| Formula | Space group | Theory | Result |
|---|---|---|---|
| BiInO2 | P63/mmc | r2SCAN | unscreened Drude ħω_p 6.43 eV; lowest bare plasma energy over all polarisations 2.61 eV; lowest bulk plasmon energy 11.01 eV; onset of interband transitions 1.84 eV; plasmonic FOM (−Re ε/Im ε) at 633 nm 0.95; solar absorptance of an opaque sample 41 % |
| tetragonal Rh₁₅SnTi₄ | P4/mmm | r2SCAN | unscreened Drude ħω_p 4.53 eV; lowest bare plasma energy over all polarisations 3.54 eV; lowest bulk plasmon energy 9.91 eV; plasmonic FOM (−Re ε/Im ε) at 633 nm 0.09; solar absorptance of an opaque sample 32 %; T_vis of a 10 nm film 10 % |
| tetragonal CuMgSn₂Sr | I4̄m2 | r2SCAN | unscreened Drude ħω_p 4.18 eV; lowest bare plasma energy over all polarisations 3.40 eV; lowest bulk plasmon energy 12.42 eV; solar absorptance of an opaque sample 50 %; T_vis of a 10 nm film 26 %; bandwidth of hyperbolic dispersion 0.00 eV |
| hexagonal BaGe₂YZn₂ | P6₃/mmc | r2SCAN | unscreened Drude ħω_p 2.87 eV; lowest bare plasma energy over all polarisations 1.59 eV; lowest bulk plasmon energy 0.80 eV; width Δ(ħω) of the transparency band above the plasmon 0.00 eV; plasmonic FOM (−Re ε/Im ε) at 633 nm 0.01; solar absorptance of an opaque sample 53 % |
| tetragonal Ag₃Al₄Ba₂Mg | P4̄m2 | r2SCAN | unscreened Drude ħω_p 4.23 eV; lowest bare plasma energy over all polarisations 3.47 eV; lowest bulk plasmon energy 10.36 eV; plasmonic FOM (−Re ε/Im ε) at 633 nm 0.67; solar absorptance of an opaque sample 35 %; T_vis of a 10 nm film 36 % |
| tetragonal Ge₂La₂OSc₂ | I4/mmm | r2SCAN | unscreened Drude ħω_p 2.13 eV; lowest bare plasma energy over all polarisations 1.58 eV; lowest bulk plasmon energy 13.30 eV; solar absorptance of an opaque sample 56 %; T_vis of a 10 nm film 34 %; bandwidth of hyperbolic dispersion 0.00 eV |
| cubic Ge₆Ir₇Y₄ | Im3̄m | r2SCAN | unscreened Drude ħω_p 2.51 eV; lowest bulk plasmon energy 17.42 eV; solar absorptance of an opaque sample 53 %; T_vis of a 10 nm film 17 %; average interband contribution to Im(ε) in the 800–2500 nm range 12 |
| hexagonal AsCTiV | P6₃mc | r2SCAN | unscreened Drude ħω_p 2.43 eV; lowest bulk plasmon energy 21.46 eV; plasmonic FOM (−Re ε/Im ε) at 633 nm 0.01; solar absorptance of an opaque sample 45 %; T_vis of a 10 nm film 27 %; bandwidth of hyperbolic dispersion 0.00 eV |